First-principles data

Task: estimate the r2SCAN result for Mg3HgTe4 (space group I-42m, no. 121).
Answer: calculated energy band gap 1.91 eV

Task: estimate the r2SCAN result for CAsON2S2F5 (space group P21/c, no. 14).
Answer: calculated energy band gap 3.07 eV

Q: What does HSE06 give for KSbB2O6 (space group Cc, no. 9)?
A: The calculated energy band gap is 5.02 eV.

Q: What does HSE06 give for GaSnO3 (space group P-31m, no. 162)?
A: The calculated energy band gap is 2.87 eV.